Simulation summary

Compound, Symmetry, Case, Theory, Remark, Result
AlGa3InSb5, "R3m, no. 160", -1% biaxial strain in the (0001) plane, GAM, -, E(ε) − E(0) 2.071 meV/atom; average in-plane stress (tensile positive) -0.920 GPa
wurtzite GaN, P63mc, "+3% biaxial strain in the (11-20) plane, other dimensions held", DFT-PBEsol, -, E(ε) − E(0) 27.33 meV/atom; average in-plane stress (tensile positive) 12.06 GPa
AgYCaSrSe4, "P2/m, no. 10", -1.6% biaxial strain in the (001) plane, MACE-MPA-0 (machine-learned potential), -, E(ε) − E(0) 3.690 meV/atom; average in-plane stress (tensile positive) -1.395 GPa
AgK2Cs3Sb2, "R-3m, no. 166", -3% biaxial strain in the (0001) plane, DFT-PBEsol, -, E(ε) − E(0) 9.690 meV/atom; average in-plane stress (tensile positive) -1.374 GPa
Al2CS, "P-4m2, no. 115", +2.25% shear strain between [001] and [110], DFT-PBEsol, -, E(ε) − E(0) 1.981 meV/atom; shear component of the stress tensor 1.859 GPa
DyTi2Co2, I4/mmm, -0.75% uniaxial strain along [100], SevenNet-0 (machine-learned potential), doubtful: it relaxed to a cell whose proportions differ from the given one's by over 8%, E(ε) − E(0) 0.265 meV/atom; axial stress under uniaxial loading (tensile positive) -0.674 GPa
BaP3, "C2/m, no. 12", "+3% biaxial strain in the (100) plane, other dimensions held", DFT (r2SCAN), -, E(ε) − E(0) 14.36 meV/atom; average in-plane stress (tensile positive) 2.955 GPa
Zn2Hg3Te5, "I-4m2, no. 119", +1.2% uniaxial strain along [001], DFT (r2SCAN), -, E(ε) − E(0) 0.436 meV/atom; axial stress under uniaxial loading (tensile positive) 0.362 GPa